First-principles data

formula & case & functional & remark & quadrupole coupling C_Q of ¹⁷O [MHz] \\
\hline
low-density a-InGaZnO$_4$ (ρ = 5.53 g/cm³) & O atom (bonded to 3 In; 3.11 Å from the defect) at an O vacancy (charge 0; the missing O was bonded to 2 In and 2 Ga; nearest metals Ga at 1.7 Å, In at 1.8 Å, In at 2.4 Å, Ga at 2.5 Å and In at 3.3 Å) & HSE06 on r²SCAN geometries & such values missed their lab check; a learned potential made the glass & 4.82 \\